{"formula": "Ni3B(100)", "sg": "Cmcm", "case": "4.1 Å thick", "xc": "r2SCAN", "E_surf [J m⁻²]": 2.82}
{"formula": "Rh5Fe4Mg(110)", "sg": "P4/mmm", "case": "8.4 Å thick", "xc": "HSE03", "remark": "doubtful: it includes the strain energy of another functional's geometry", "E_surf [J m⁻²]": 2.05}
{"formula": "Zn3AuCa", "case": "thin (100)-oriented layer, ~8 Å thick, outermost Au replaced by Pt", "xc": "HSE06", "WF [eV]": 3.21}
{"formula": "CuRu4Zr5(110)", "sg": "P4/mmm", "case": "9.1 Å thick", "xc": "WC", "mean density of states in a window of roughly ±0.2 eV centred on E_F [states/eV per atom]": 0.827}